Calculated properties

PBEsol against the same mixture relaxed again gives WInO<sub>4</sub> (Pnma, #62) (compare: mixture) an energy in PBEsol above the mixture of its competing phases of 78 meV per atom.